Simulation summary

Ba₃Y₃ScTe₈ in No. 166 by r2SCAN+rVV10 -> ρ × λ (worst axis) 40.3 ×10⁻¹⁶ Ω m²
ZrZnGa in P63/mmc by DFT-r2SCAN -> ρ × λ (worst axis) 27.2 ×10⁻¹⁶ Ω m²
CaSnAs in No. 129 by r2SCAN+rVV10 -> ρ × λ (worst axis) 70.7 ×10⁻¹⁶ Ω m²
La2Au3Ga5 in Ibam by DFT-r2SCAN -> ρ × λ (worst axis) 22.6 ×10⁻¹⁶ Ω m²
Mo3MnB4 in Pmm2 by DFT-r2SCAN -> ρ × λ (worst axis) 17.1 ×10⁻¹⁶ Ω m², current spin polarization -14 %
BaPt2Al3 in Cmcm by DFT-r2SCAN -> ρ × λ (worst axis) 40.7 ×10⁻¹⁶ Ω m²
Sr₈Ag₂Al in No. 8 by DFT-r2SCAN -> ρ × λ (worst axis) 60.6 ×10⁻¹⁶ Ω m²
La₃GaSi₃ in No. 44 by DFT-r2SCAN -> ρ × λ (worst axis) 46.4 ×10⁻¹⁶ Ω m², current spin polarization 13 %
LaFe₃Al₉ in No. 12 by DFT-r2SCAN -> ρ × λ (worst axis) 29.6 ×10⁻¹⁶ Ω m², current spin polarization 30 %
TiMnNi₂Ir₂Al₂ in No. 115 by DFT-r2SCAN -> ρ × λ (worst axis) 20.2 ×10⁻¹⁶ Ω m², current spin polarization 8 %
TiTa₂Be₉ in No. 166 by DFT-r2SCAN -> ρ × λ (worst axis) 25.1 ×10⁻¹⁶ Ω m²
HfZr₃N in No. 8 by DFT-r2SCAN -> ρ × λ (worst axis) 82.9 ×10⁻¹⁶ Ω m²
CaIr₂As₂ in No. 129 by DFT-r2SCAN -> ρ × λ (worst axis) 61.0 ×10⁻¹⁶ Ω m²
Fr4PtO4 in I4/m by r2SCAN+rVV10 -> ρ × λ (worst axis) 468 ×10⁻¹⁶ Ω m², current spin polarization -100 %
NiIr₃ in No. 47 by DFT-r2SCAN -> ρ × λ (worst axis) 9.26 ×10⁻¹⁶ Ω m²
V₄Mn₅Ru in No. 123 by DFT-r2SCAN -> ρ × λ (worst axis) 21.0 ×10⁻¹⁶ Ω m², current spin polarization 30 %
Cu2ZnSbS4 in I-42m by DFT-r2SCAN -> ρ × λ (worst axis) 69.7 ×10⁻¹⁶ Ω m²
CaIn₁₂Sn₆ in No. 148 by DFT-r2SCAN -> ρ × λ (worst axis) 19.1 ×10⁻¹⁶ Ω m²
NpRh₃Zn₂ in No. 164 by DFT-r2SCAN -> ρ × λ (worst axis) 19.0 ×10⁻¹⁶ Ω m², current spin polarization -12 %
MnNi₄ in No. 87 by DFT-r2SCAN -> ρ × λ (worst axis) 10.8 ×10⁻¹⁶ Ω m², current spin polarization 79 %
MnFe₃Al₂ in No. 65 by DFT-r2SCAN -> ρ × λ (worst axis) 18.8 ×10⁻¹⁶ Ω m², current spin polarization 42 %
LiN in Immm by DFT-r2SCAN -> ρ × λ (worst axis) 48.9 ×10⁻¹⁶ Ω m²
Ca₂Co₄Ge₃P in No. 99 by DFT-r2SCAN -> ρ × λ (worst axis) 17.0 ×10⁻¹⁶ Ω m², current spin polarization 10 %
Sr5IrAu in C2/c by DFT-r2SCAN -> ρ × λ (worst axis) 75.6 ×10⁻¹⁶ Ω m²